When ZrSnO4 in Cmmm is calculated with PET-OMat-S+D3(BJ) (machine-learned potential), the volume is 12.7 Å³ per atom.

We ran PBEsol on TaSbO$_{5}$ in Amm2 (-2.4% strain applied along the [010] axis) and found that its mean electron effective mass is 0.48 electron masses.